{"formula": "foordite (tin niobate)", "xc": "DFT-r2SCAN", "clamped-ion permittivity ε∞ computed with the r2SCAN functional": 6.22}
{"formula": "danburite (CaSi2B2O8)", "xc": "DFT-r2SCAN", "clamped-ion permittivity ε∞ computed with the r2SCAN functional": 2.70}
{"formula": "BaMg2N2", "sg": "P-3m1, no. 164", "xc": "DFT-r2SCAN", "clamped-ion permittivity ε∞ computed with the r2SCAN functional": 6.25}
{"formula": "CdBe4Te5", "sg": "C2, no. 5", "xc": "DFT-r2SCAN", "clamped-ion permittivity ε∞ computed with the r2SCAN functional": 7.13}